Compound, System, Theory, Remark, Result
a Ge dangling bond (backed by three Ge) with added H near the interface of GeO2 on Ge(110), 0.9 Å into the Ge from interface 1, HSE06, one site in one model; a lower structure may be missing; not checked against measurements, binding energy (positive if bound) relative to a free H atom (charge 0 before and after) 3.10 eV; binding energy (positive if bound) relative to a free H atom (Fermi level at the VBM of Ge) 3.10 eV; binding energy (positive if bound) relative to a free H atom (Fermi level at mid-gap of Ge) 2.87 eV; binding energy (positive if bound) relative to a free H atom (Fermi level at the CBM of Ge) 2.54 eV
Cu_Ga with added H near the a-SiO2/a-InGaZnO4 interface, 2.8 Å from interface 1 on the amorphous InGaZnO4 side, HSE06, one site in one model; not checked against measurements, binding energy (positive if bound) relative to a free H atom (charge +2 before and after) 4.94 eV; binding energy (positive if bound) relative to a free H atom (charge +1 before and after) 4.11 eV; binding energy (positive if bound) relative to a free H atom (charge 0 before and after) 4.81 eV
N_O with added H near the a-Al2O3/a-InGaZnO4 interface, 0.2 Å from interface 1 on the amorphous InGaZnO4 side, HSE06, one site in one model; includes a wider rearrangement of the stack; not checked against measurements, binding energy (positive if bound) relative to a free H atom (charge +2 before and after) 2.99 eV
C on O's site with added H near the interface of amorphous Al2O3 on bixbyite In2O3(001), 6.2 Å into the bixbyite In2O3 from interface 1, r²SCAN, one site in one model; includes a wider rearrangement of the stack; not checked against measurements, binding energy (positive if bound) relative to a free H atom (charge +3 before and after) 3.12 eV; binding energy (positive if bound) relative to a free H atom (charge +2 before and after) 2.82 eV; binding energy (positive if bound) relative to a free H atom (Fermi level at the CBM of bixbyite In2O3) 3.01 eV